Simulation summary

The Ti–vacancy pair moving on the Ca sublattice in alpha-CaF₂ (path: the lowest for long-range travel, charge 0) was studied in r2SCAN (remark: a rival form or path lies close; not checked against measurements), where its migration energy Em at ΔV/V0 = -1.5% (hydrostatic) equals 1.801 eV, its migration energy Em at ΔV/V0 = +1.5% (hydrostatic) equals 1.678 eV, its migration energy at -2% biaxial strain in the (001) plane for the most favorable orientation equals 1.705 eV, its migration energy at +2% biaxial strain in the (001) plane for the most favorable orientation equals 1.563 eV, its migration energy at -1% strain under uniaxial stress along [110], most favorable orientation equals 1.685 eV and its migration energy at +1% strain under uniaxial stress along [110], most favorable orientation equals 1.686 eV.
Within r2SCAN, Laᵢ diffusion in theta-Al₂O₃ (path: the lowest for long-range travel along one line, charge +3) (remark: a rival form or path lies close; not checked against measurements) is found to have a migration energy Em at ΔV/V0 = -1.5% (hydrostatic) of 1.811 eV, a migration energy Em at ΔV/V0 = +1.5% (hydrostatic) of 1.544 eV, a diffusion barrier at +2% equibiaxial strain in the (001) plane of 1.490 eV, a migration energy at -1% strain under uniaxial stress along [100] of 1.857 eV and a migration energy at +1% strain under uniaxial stress along [100] of 1.492 eV.
La migration by the interstitial mechanism in zinc-blende InP (space group F-43m) (path: the lowest for long-range travel, charge +3) was studied in r2SCAN (remark: a rival form or path lies close; this method missed its lab check), where its migration energy Em at ΔV/V0 = -1.5% (hydrostatic) equals 0.786 eV, its migration energy Em at ΔV/V0 = +1.5% (hydrostatic) equals 0.864 eV, its migration energy at -2% biaxial strain in the (001) plane for the most favorable orientation equals 0.737 eV, its migration energy at +2% biaxial strain in the (001) plane for the most favorable orientation equals 0.805 eV, its migration energy at -1% strain under uniaxial stress along [110], most favorable orientation equals 0.794 eV and its migration energy at +1% strain under uniaxial stress along [110], most favorable orientation equals 0.809 eV.
Kᵢ diffusion in cuprite Cu₂O (path: the lowest for long-range travel, charge +1) was studied in r2SCAN (remark: a rival form or path lies close; not checked against measurements), where its migration energy Em at ΔV/V0 = -1.5% (hydrostatic) equals 0.170 eV, its migration energy Em at ΔV/V0 = +1.5% (hydrostatic) equals 0.454 eV, its migration energy at +2% biaxial strain in the (001) plane for the most favorable orientation equals 0.237 eV, its migration energy at -1% strain under uniaxial stress along [110], most favorable orientation equals 0.288 eV and its migration energy at +1% strain under uniaxial stress along [110], most favorable orientation equals 0.263 eV.
Within r2SCAN, Sᵢ diffusion in HfSiO₄ (space group I4₁/amd) (path: the lowest for long-range travel along one line, charge +2) (remark: a rival form or path lies close; not checked against measurements) is found to have a migration energy Em at ΔV/V0 = -1.5% (hydrostatic) of 1.611 eV, a migration energy Em at ΔV/V0 = +1.5% (hydrostatic) of 1.492 eV, a diffusion barrier at -2% equibiaxial strain in the (001) plane of 1.921 eV, a diffusion barrier at +2% equibiaxial strain in the (001) plane of 1.166 eV, a migration energy at -1% strain under uniaxial stress along [100], most favorable orientation of 1.679 eV and a migration energy at +1% strain under uniaxial stress along [100], most favorable orientation of 1.499 eV.
Auᵢ diffusion in anatase (TiO₂) (path: the lowest for long-range travel, charge +1) was studied in r2SCAN (remark: not checked against measurements), where its migration energy Em at ΔV/V0 = -1.5% (hydrostatic) equals 1.101 eV, its migration energy Em at ΔV/V0 = +1.5% (hydrostatic) equals 0.997 eV, its diffusion barrier at -2% equibiaxial strain in the (001) plane equals 1.080 eV, its diffusion barrier at +2% equibiaxial strain in the (001) plane equals 0.834 eV, its migration energy at -1% strain under uniaxial stress along [100], most favorable orientation equals 0.955 eV and its migration energy at +1% strain under uniaxial stress along [100], most favorable orientation equals 0.904 eV.